First-principles data

Crystal, Symmetry, Theory, E_f [eV atom⁻¹]
RuNaF6, "F-43m, No. 216", r2SCAN, -2.23